DFT results

- one Sc atom replacing one Si atom 5.3 Å under the Si-terminated (021) face of ZrSi2, b > a > c: BEEF-vdW on rescaled rev-vdW-DF2 geometries (remark: the same calculation in rev-vdW-DF2 missed its lab check on pure metals) Sc-for-Si substitution energy vs. solid scandium and silicon 1.49 eV
- SiO2(101) (α-cristobalite, 4.9 single silanols/nm²), band of the O-H stretch of hydrogen-bonded OH bonded to Hf and Si (one mode per cell) at the reacting site before the step O-HfCl3* + H2 → O-HfHCl2* + HCl (earlier: HfCl4 binds at O-H and loses Cl as HCl), 1.6 nm² per periodic cell: r²SCAN+rVV10 (remark: such values missed their lab check in r2SCAN+rVV10; rough for a hydrogen-bonded group) anharmonic vibrational frequency in the Morse approximation 3326 1/cm
- pristine copper (111) surface, one impact of a neutral 50 eV Ar atom, θ = 0° from the surface normal, impact parameters b1 = 1.39 Å and b2 = 1.43 Å (both top-layer Cu), T_slab = 0 K, depth = 0 at the topmost host atom, negative above: r²SCAN molecular dynamics (remark: one trajectory, not a mean) net potential-energy increase ΔEp after 204.4 fs 18.10 eV, net potential-energy increase ΔEp after 665.7 fs 10.05 eV
- amorphous phase of ZnSnO3, reaction Sn-O + NH3 → Sn-NH2 + H-O of one molecule with one Sn-O bond, at one representative 2.03 Å Sn–O bond, attacked Sn coordinated by 6 O, leaving O by 1 Zn and 2 Sn at 106° and 128° to that bond: r²SCAN on r²SCAN+rVV10 geometries (remark: barely checked against measurements; a learned potential made the glass; other bonds change too; probably about 0.2 eV too low, to judge by coupled cluster on molecules; the search is unsure in glasses with a metal; the energy may include a settling of the glass; a higher saddle may lie on the way) transition-state energy relative to the gas-phase molecule and pristine glass 2.91 eV